Simulation summary

At the DFT-PBEsol level, ordered Rb<sub>0.5</sub>K<sub>0.5</sub>AsF<sub>6</sub> in P-1, #2 (+1.6% biaxial strain in the (001) plane, other dimensions held) shows a theoretical band gap of 5.33 eV.
At the PET-OMAD-S (machine-learned potential) level, MoRu in P-6m2 (-1.2% biaxial strain in the (0001) plane) shows a V/N of 14.1 Å³ per atom.
According to PET-OMat-S (machine-learned potential), La<sub>2</sub>FeCoO<sub>6</sub> (lanthanum iron cobalt oxide) in C2/c, #15 has a bulk modulus B<sub>0</sub> of 141 GPa.
According to PW91, CoZnO<sub>2</sub> (cobalt zinc oxide) in R-3m, #166 (started as C2/m) has a density of states N(E) averaged over approximately E<sub>F</sub> ± 0.2 eV of 0.722 states/eV per atom, a mean Fermi speed of 1.220 10⁵ m/s, a spin polarization ratio near the Fermi energy of -99.86 % and a maximum site-projected spin moment of 2.548 μB.
According to DFT-PBE, NiCuAl2 in P4/mmm (-3% biaxial strain in the (110) plane) has a frequency of the lowest Γ-point optical mode (negative values denote imaginary frequencies) of 140.5 cm-1.
According to DFT-PBEsol, ordered Ge<sub>0.5</sub>Sn<sub>2.5</sub>N<sub>4</sub> in F-43m, #216 has a V/N of 12.7 Å³ per atom.
According to PBE+D3(BJ), Ba<sub>3</sub>Ge<sub>2</sub> (barium germanide) in P4<sub>3</sub>2<sub>1</sub>2, #96 has a ΔH<sub>f</sub> of -0.60 eV/atom.
At the PBE0 level, SeS in P1, #1 (P1 order with 33% unlike pairs) (remark: doubtful: it includes the strain energy of another functional's geometry) shows a total energy with respect to the C2 configuration with 100% unlike-atom pairs of -30.38 meV/atom.